Calculated properties

[r2SCAN+rVV10] CdAl4As4Se [Cm]: calculated energy band gap = 2.0 eV
[DFT-r2SCAN] GaSiO3 [P-31m]: modulus of rigidity (G) = 80 GPa, Young's modulus E = 205 GPa